CrB-type yttrium monosilicide, In_Si defect, 1 in 16 by LDA → N(E) within ~0.4 eV of E_F 0.571 states/eV per atom
Na₂BSO₄F₃ (No. 2), Pb_Na defect (next to 3 F and 3 O), 1 in 8 by PBEsol → calculated largest energy gap near the Fermi level 3.629 eV, calculated gap between the highest occupied and lowest unoccupied levels 0.831 eV
Ba2MgAu3Zn4 (P-4m2) by HSE06 → N(E) within ~0.4 eV of E_F 0.468 states/eV per atom
IrRhZnSn (No. 216), (110) slab, 6.6 Å film by HSEsol → N(E) within ~0.2 eV of E_F 0.408 states/eV per atom
ordered Ta₀.₇₅Nb₀.₂₅P (No. 25), V_P× defect (site 1 of 4), 32-atom cell by r2SCAN → N(E) within ~0.4 eV of E_F 0.275 states/eV per atom
ordered ScOCl₀.₅Br₀.₅ (No. 25) by evGW0@r²SCAN → calculated smallest direct gap 7.091 eV
BiSb₃Se₄Te₂ (No. 8) by HSE06+D3(BJ) → calculated largest energy gap near the Fermi level 0.635 eV, calculated gap between the highest occupied and lowest unoccupied levels 0.635 eV
Heusler MnCo₂Si, Au_Si defect, 1 in 8 by r2SCAN → N(E) within ~0.4 eV of E_F 0.410 states/eV per atom, spin polarization ratio near the Fermi energy 28.74 %, total spin moment m_s of the cell 42.11 μ_B, maximum local spin moment 3.300 μ_B
Mo₂GaC MAX phase (No. 194) by TM → N(E) within ~0.4 eV of E_F 0.595 states/eV per atom
Pd₂AuZn₃ (No. 123) by HISS → N(E) within ~0.4 eV of E_F 0.238 states/eV per atom
HfSc₂Pt₂Ag₃ (No. 38) by PBEsol → bulk modulus B_0 122 GPa
LiMnF4 (P21/c) by PBEsol+DMFT → largest screened d-shell local moment in the paramagnetic phase 3.925 μ_B, highest instantaneous on-site magnetic moment of the d electrons 3.976 μ_B
Nb4W3C3N4 (P3m1), As substituting for N (site 4 of 4), 25% As by HSE06 → N(E) within ~0.4 eV of E_F 0.203 states/eV per atom
Cs₂KVCl₆ (No. 225), Mn_V defect, 1 in 4 by r2SCAN → spin polarization ratio near the Fermi energy 100 %, total spin moment m_s of the cell 9.999 μ_B, maximum local spin moment 4.226 μ_B
MoPd2 (R-3m), (10-11) surface, 11.9 Å film by r2SCAN → work function 4.8 eV
MnP-type nickel monosilicide (No. 62) by r²SCAN+rVV10 → N(E) within ~0.2 eV of E_F 0.265 states/eV per atom
ZrTaW4 (P63mc) by r2SCAN → E_form 0.0 eV per atom
ordered W₀.₅Mo₀.₅GeSi (No. 123), V_Mo× defect, 24-atom cell by LDA → N(E) within ~0.4 eV of E_F 0.250 states/eV per atom
TaCrB₄ (No. 191), Cu_Cr defect, 1 in 4 by MS-B86bl → N(E) within ~0.4 eV of E_F 0.252 states/eV per atom, spin polarization ratio near the Fermi energy 21.99 %, total spin moment m_s of the cell 6.454 μ_B, maximum local spin moment 2.199 μ_B
Ti₂Ir₂Sn (No. 127), V_Sn× defect, 30-atom cell by r²SCAN+SOC → N(E) within ~0.4 eV of E_F 0.494 states/eV per atom
GeI₂ (germanium diiodide) (No. 164), sheet, 2 layers by r²SCAN+rVV10 → energy of cleavage 0.2 J m⁻²
K₂TaRuO₆ (No. 225), Ti_Ta defect, 1 in 4 by r2SCAN (remark: not the ground state; doubtful: the cells may be in different spin or electronic states, so their differences needn't come from the stated change) → N(E) within ~0.4 eV of E_F 0.300 states/eV per atom, spin polarization ratio near the Fermi energy 29.03 %, total spin moment m_s of the cell 7.499 μ_B, maximum local spin moment 1.537 μ_B
Ag2ZnSnS3Te (P1), P substituting for Te, 1 in 4 by PBEsol (remark: doubtful) → total spin moment m_s of the cell 0.108 μ_B, maximum local spin moment 0.022 μ_B
Fe₂Co₂PtNi (No. 164), (101̄0) slab, 3.5 Å film by PBEsol+DMFT → largest screened d-shell local moment in the paramagnetic phase 2.807 μ_B, highest instantaneous on-site magnetic moment of the d electrons 2.942 μ_B